Computed values

With r2SCAN+rVV10//PBE0-D3(BJ), we obtain for the gas-phase reaction Al(N(CH3)2)2(EtCp) → Al(cyclo[C(CH2)CHCHCHCH])(N(CH3)2)2 + CH3 (remark: not checked against measurements) a Δ$_r$H(298 K) of 283.6 kJ mol⁻¹.

With ωB97M-V//PBE0-D3(BJ), we obtain for the gas-phase reaction Ir(EtCp)(cod) → Ir(cyclo[C(CH2)CHCHCHCH])(cod) + CH3 (cod: 1,5-cyclooctadiene) (remark: not checked against measurements) a Δ$_r$H(298 K) of 342.1 kJ mol⁻¹.

Calculations on the gas-phase reaction Al(Me-amd)Cl2 → AlCl2 + Me-amd (Me-amd: N,N'-dimethylacetamidinate) with r2SCAN+rVV10//PBE0-D3(BJ) (remark: not checked against measurements) yield a Δ$_r$H(298 K) of 491.5 kJ mol⁻¹.

Calculations on the gas-phase reaction Al(N(CH3)2)2I → Al(N(CH3)2)(CH3N)I + CH3 with rev-vdW-DF2//PBE0-D3(BJ) (remark: not checked against measurements) yield a Δ$_r$H(298 K) of 354.2 kJ mol⁻¹.